Calculated properties

At the r²SCAN level, Co at the Σ3 (112)[1-10] symmetric tilt grain boundary in fcc Cu (most stable site, one solute atom per 0.63 nm²) shows a nearest Cu neighbour distance from the Co solute of 2.47 angstrom, a Bader charge of solute Co of 0.22 e, a Hirshfeld magnetic moment of the cobalt solute of 1.86 μB and a V_Vor(Co solute) of 12.0 Å³.